| Formula | Space group | System | Method | Remark | Result |
|---|---|---|---|---|---|
| Nb1 S4 W1 | P6̄m2, No. 187 | - | PBE+D3(BJ) | - | length of lattice vector a 3.226 Å; lattice parameter c 12.00 Å |
| ScInN2 | P4/mmm | - | DFT-r2SCAN | - | bulk modulus K 198 GPa |
| S1 Se1 Zn2 | R3m, No. 160 | neutral S antisite on the Se site, 28-atom supercell, elemental reference states | DFT (LDA) | doubtful: it includes the strain energy of another functional's geometry | E_f -0.4 eV |
| Cl8 Mg1 Mn1 Zn2 | - | isolated sheet | DFT-HSE06 | - | largest atomic spin magnetic moment 4.498 μ_B |
| Cl2 Cu2 P2 W1 | - | neutral P vacancy in a sheet, 28 atoms/cell | PBEsol0 | doubtful | valence band maximum below the vacuum level 5.2 eV |
| Cd1 Hg2 Te3 | C2, No. 5 | Cl at the Te position (2-fold site), doped with 16.7% chlorine | DFT-PBE | - | computed electronic gap between occupied and empty levels 0.000 eV |
| MnP-type NiSi | Pnma, No. 62 | (001) facet, film 5.6 angstroms in thickness | DFT-r2SCAN | doubtful: it includes the strain energy of another functional's geometry | surface energy σ 2.0 J m⁻² |
| C2 Sb1 V1 | R3m, No. 160 | isolated sheet, 1-layer | DFT-HSE06 | doubtful: the step to a band edge, which was taken from another method's bands, may not hold here | computed band gap 1.1 eV |
| S1 Se1 W1 | Cm, No. 8 | - | GFN1-xTB (tight binding) | - | maximum zone-centre vibrational frequency of the computational cell 424.0 1/cm; excess enthalpy over a mechanical mixture of R3m WS₂ and R3m WSe₂ -24.20 meV/atom |
| antifluorite Be₂B | Fm3̄m, No. 225 | (111) facet, film 7.9 angstroms in thickness | r2SCAN+D3(BJ) | - | DOS within ~0.2 eV of EF 0.153 states/eV per atom |
| CdH2 | Fm-3m | (111) surface, 14.6 Å film | r2SCAN+D3(BJ)-ATM | doubtful: the cells may differ in a second way, such as a distortion that only some of them made, so their differences needn't come from the stated change | electron work function 4.0 eV |
| Ba2 N1 | R3̄m, No. 166 | neutral Ba vacancy, 36-atom cell, Ba-rich growth conditions | PET-OMat-S (machine-learned potential) | - | E_f 0.6 eV |
| CdMg4SeTe4 | R-3m | Sb substituting for Mg (next to 6 Te), 6.25% Sb | DFT-r2SCAN | - | length of lattice vector a 4.176 Å; lattice parameter c 51.37 Å; mean dopant–neighbour distance over the 6 closest atoms 3.044 Å; change in average atomic volume 1.256 % |
| Cs3 N2 Y3 | P6̄2m, No. 189 | neutral Cs vacancy, 24-atom supercell, elemental reference states | SevenNet-l3i5 (machine-learned potential) | - | E_f -0.5 eV |
| Ca2 O6 Sn1 Ti1 | P4/mmm, No. 123 | - | BLYP | - | mh* (harmonic average over directions) 1.221 m_e |
| Bi1 P12 Pb1 | P1̄, No. 2 | - | DFT-PBEsol | doubtful: the cell and its end members may not have kept one structure | excess enthalpy over a mechanical mixture of C2/m BiP₆ and C2/m PbP₆ 1.105 meV/atom |
| KIn2Ga | F-43m | - | MACE-MPA-0 (machine-learned potential) | - | bulk modulus K 22 GPa |
| Ca1 Ga3 Si1 | I4mm, No. 107 | (100) facet, film 4.5 angstroms in thickness | DFT-PBE | - | electron work function 4.2 eV |
| La1 Lu1 O3 | P2₁/m, No. 11 | (010) facet, film 3.8 angstroms in thickness | DFT-PBE | - | surface energy σ 0.8 J m⁻² |
| Ca1 Ga1 Ge1 H1 | P3m1, No. 156 | (112̄0) facet, film 4.2 angstroms in thickness | LAK | - | electron affinity χ 3.4 eV |
| AgGaNBr | R3m | (11-20) surface, 10.0 Å film | DFT-r2SCAN | - | electron affinity χ 5.5 eV |
| Ir1 Pt1 Si2 | Pmn2₁, No. 31 | (100) facet, film 7.1 angstroms in thickness | DFT (LDA) | - | mean nearest-neighbour distance 2.339 Å; distance between the top and bottom atomic planes of the slab 5.239 Å; shortest nearest-neighbor distance 2.301 Å |
| B20 RuSi | - | (001) facet, film 9.5 angstroms in thickness | DFT-PBE | - | mean nearest-neighbour distance 2.416 Å; distance between the top and bottom atomic planes of the slab 7.821 Å; shortest nearest-neighbor distance 2.391 Å |
| S8 Ti5 | C2/m, No. 12 | N at the S position (site 2 of 3), 1 in every 16 substituted | vdW-DF-C09 | - | DOS within ~0.4 eV of EF 0.500 states/eV per atom |